Calculated properties

We ran r²SCAN with HSE06 band edges on Cl on O's site in InVO4 (Cmcm) (site 8f at 0 0.25 0.05, in the growth that favours it most) (remark: further charges may be stable) and found that its formation energy with the Fermi level at midgap is 0.79 eV.
When Nb replacing Hf (Nb_Hf) in Ba₂HfO₄ (I4/mmm, tetragonal) (in the growth limit that most favours this defect) is calculated with r²SCAN with HSE06 band edges, the formation energy with the Fermi level at midgap is -1.32 eV.
When Ti replacing Al (Ti_Al) in Al₂O₃ (Pbcn, orthorhombic) (in the growth limit that most favours this defect) is calculated with r²SCAN with HSE06 band edges, the formation energy with the Fermi level at midgap is 0.67 eV.
When Mn on Zn's site in ZnGa3ON3 (P1) (site 1a at 0.49 0.5 0.5, in equilibrium with the phases into which the crystal would decompose) is calculated with r²SCAN with HSE06 band edges, the formation energy with the Fermi level at midgap is 0.41 eV.
We ran r²SCAN with HSE06 band edges on Mg replacing Sc (Mg_Sc) in ordered Sc₀.₅Al₀.₅N (Pmc2₁, orthorhombic) (in the growth limit that most favours this defect) and found that its formation energy with the Fermi level at midgap is -0.25 eV.
We ran r²SCAN with HSE06 band edges on vanadium replacing Ta in M-type LuTaO₄ (C2/c, monoclinic) (in the growth limit that most favours this defect) (remark: further charges may be stable) and found that its formation energy with the Fermi level at midgap is 0.44 eV.
When Al replacing Zr (Al_Zr) in K₂ZrGe₂O₇ (C2/c, monoclinic) (in the growth limit that most favours this defect) is calculated with r²SCAN with HSE06 band edges, the formation energy with the Fermi level at midgap is 1.13 eV.
When S on N's site in YSc5N6 (C2/m) (site 4i at 0.26 0 0.74, in the growth that favours it most) is calculated with r²SCAN with HSE06 band edges (remark: further charges may be stable), the formation energy with the Fermi level at midgap is 0.88 eV.
When a Ti antisite on the Zr site (Ti_Zr) in Pb₄ZrTi₃O₁₂ (I4mm, tetragonal) (in the growth limit that most favours this defect) is calculated with r²SCAN with HSE06 band edges (remark: further charges may be stable; Its formation energy is below zero at every Fermi level, so either the crystal takes up this defect in bulk, or a competing phase that would limit it isn't listed), the formation energy with the Fermi level at midgap is -0.26 eV.
We ran r²SCAN with HSE06 band edges on K replacing Ba (K_Ba) in BaZrO₃ (I4/mcm, tetragonal) (in the growth limit that most favours this defect) and found that its formation energy with the Fermi level at midgap is -0.60 eV.
We ran r²SCAN with HSE06 band edges on F replacing O (F_O) in Zr₂ON₂ (P1, triclinic) (1a site (0.02, 0.75, 0.03), most favorable growth conditions for the defect) and found that its formation energy with the Fermi level at midgap is -0.05 eV.
When interstitial Al (Alᵢ) in ferroelectric BaAl₂O₄ (in the growth limit that most favours this defect) is calculated with r²SCAN with HSE06 band edges (remark: further charges may be stable), the formation energy with the Fermi level at midgap is -1.05 eV.
We ran r²SCAN with HSE06 band edges on Sb replacing Ge (Sb_Ge) in pyrochlore Y₂Ge₂O₇ (in the growth limit that most favours this defect) and found that its formation energy with the Fermi level at midgap is -0.53 eV.
When K on Ba's site in BaY2O4 (Pnma) (in the growth that favours it most) is calculated with r²SCAN with HSE06 band edges, the formation energy with the Fermi level at midgap is -0.37 eV.
We ran r²SCAN with HSE06 band edges on F replacing S (F_S) in rhombohedral β-CuSCN (at the chemical potentials of the host's decomposition phases) (remark: further charges may be stable) and found that its formation energy with the Fermi level at midgap is 0.06 eV.
We ran r²SCAN with HSE06 band edges on Cl replacing O (Cl_O) in anatase TiO₂ (I4₁/amd, tetragonal) (in the growth limit that most favours this defect) (remark: further charges may be stable) and found that its formation energy with the Fermi level at midgap is 0.07 eV.
When interstitial K (Kᵢ) in K₃P₆N₁₁ (P4₁32, cubic) (at the chemical potentials of the host's decomposition phases) is calculated with r²SCAN with HSE06 band edges, the formation energy with the Fermi level at midgap is 1.06 eV.
When Ca on Pr's site in Pr2(HPO3)3·H2O (P21/c) (site 4e at 0.09 0.21 0.46, in equilibrium with the phases into which the crystal would decompose) is calculated with r²SCAN with HSE06 band edges (remark: further charges may be stable), the formation energy with the Fermi level at midgap is 0.38 eV.
We ran r²SCAN with HSE06 band edges on Pb replacing Bi (Pb_Bi) in LuBi₃O₆ (R-3, rhombohedral) (in the growth limit that most favours this defect) (remark: further charges may be stable) and found that its formation energy with the Fermi level at midgap is -0.12 eV.
We ran r²SCAN with HSE06 band edges on Si replacing vanadium (Si_V) in NaVO₂F₂ (P2₁, monoclinic) (in the growth limit that most favours this defect) and found that its formation energy with the Fermi level at midgap is 2.81 eV.
We ran r²SCAN with HSE06 band edges on O replacing F (O_F) in AgBiF₄ (P4/mmm, tetragonal) (in the growth limit that most favours this defect) (remark: further charges may be stable) and found that its formation energy with the Fermi level at midgap is 1.42 eV.
When Cl replacing O (Cl_O) in Ba₂ZnO₃ (C2/c, monoclinic) (Wyckoff site 8f, x = 0.18, y = 0.33, z = 0.87, optimal growth conditions for forming this defect) is calculated with r²SCAN with HSE06 band edges (remark: further charges may be stable), the formation energy with the Fermi level at midgap is 1.09 eV.
When Nb replacing Zr (Nb_Zr) in ZrSi₂O₆ (C2/c, monoclinic) (in the growth limit that most favours this defect) is calculated with r²SCAN with HSE06 band edges, the formation energy with the Fermi level at midgap is -0.46 eV.
We ran r²SCAN with HSE06 band edges on Ti replacing Al (Ti_Al) in Ba₃AlF₉ (Pnma, orthorhombic) (in the growth limit that most favours this defect) and found that its formation energy with the Fermi level at midgap is -0.37 eV.